HSE06 hybrid DFT gives a neutral Nb vacancy (site 1 of 3) in TaNb3N4 (Pmm2) (32-atom cell) (remark: doubtful) a net spin moment of the cell of 0.003 μB and a largest spin moment on one atom of 0.002 μB.
DFT (PBE) predicts that a two-dimensional structure of Sb1 Sc1 Se1 Te2 (R3m) (1 layer) has a calculated smallest direct gap of 1.192 eV.
DFT (PBE) gives the (100) surface of TiTaGe2Si2 (C2) (6.4 Å film) a work function of 4.08 eV.
PET-OMat-S (machine-learned potential) predicts that the C3 Ta2 V1(10-10) surface (P-3m1) (8.1 Å film) has a surface energy of 3.01 J/m².
DFT-LDA gives a v_K[0] center in K1 La1 O6 Ti2 (P4/mmm) (40-atom cell) a mean outward shift of the defect site's first shell of neighbours of 0.035 Å and a largest shift of a host atom of 0.041 Å.
DFT (PBE) gives Al1 Ga1 Mg3 O6 (R3m) a calculated widest gap near the Fermi level of 2.906 eV and a calculated gap between filled and empty levels of 2.906 eV.
r2SCAN meta-GGA gives a sheet of GeSe an electron affinity of 3.35 eV.
Stillinger-Weber (force field) predicts that Zn2CdHg3S3Te3 (Cm) has a transverse speed of sound in a polycrystal of 1.891 km/s and an elastic Debye temperature of 209.4 K.
DFT (PBE) gives the ordered TiSi0.5Ge0.5(010) surface (C2/m) (5.5 Å film) a work function of 4.08 eV.
TPSS gives a N_C center (next to 4 C) in C1 Si1 (Pmm2) (under +2.4% of biaxial strain in the (010) plane, 1 in 16) a density of states within about 0.4 eV of the Fermi level of 0.171 states/eV per atom.
HSE06 hybrid DFT gives Br1 Ca4 I3 Si1 (P-43m) a calculated band gap of 1.19 eV.
PET-MAD-S 1.6 (machine-learned potential) predicts that NaCl-type BaO has a volume of 21.3 Å³ per atom.